Crystal	Space group	Method	Remark	Result	measured
GeMnTe4Tl2	I-42m, no. 121	r²SCAN+rVV10	-	calculated density 7.01 g/cm^3; ΔE vs. competing phases -13 meV/atom; E_coh per atom 3.12 eV atom⁻¹	-
FNTa	P63/mmc, no. 194	r2SCAN meta-GGA	-	E_form -2.07 eV atom⁻¹	-
TlSe-type InKS2	I4/mcm, no. 140	HSE06 hybrid DFT	-	calculated minimum direct energy gap 3.30 eV	-
Na2V2OSe2	I4/mmm	r²SCAN+rVV10	-	largest atom-resolved magnetic moment 1.97 μB; magnetisation μ0M 0.00 T; energy by which FM order is favored over the best competing order -347 meV per magnetic atom	-
K2Mn2O6Te	C2/m, no. 12	r²SCAN+U	-	E_form -1.80 eV atom⁻¹	-
Sb2O3	P41212	r2SCAN meta-GGA	-	E_form -1.36 eV atom⁻¹	Sb2O3 (II, octahedral, Fd-3m): formation enthalpy = -166.6 kcal/mol (298 K)
Cl6HgZn2	P1, no. 1	HSE06 hybrid DFT	-	calculated minimum direct energy gap 4.18 eV	-
FeKMnSe2	Pmn21, no. 31	r2SCAN meta-GGA	the magnetic order is undecided	net magnetic moment μ 0.00 μB/atom	-
Ir9Si	P4/m, no. 83	r2SCAN meta-GGA	-	E_form -0.05 eV atom⁻¹	-
BaBe2O5Ti	R3m, no. 160	r2SCAN meta-GGA	-	E_form -3.11 eV atom⁻¹	-
NpO5Tl4	I4/m, no. 87	r2SCAN meta-GGA	-	E_form -1.72 eV atom⁻¹	-
NdO4Sb	P21/c, no. 14	r²SCAN+rVV10	-	calculated density 6.92 g/cm^3; ΔE vs. competing phases -62 meV/atom	-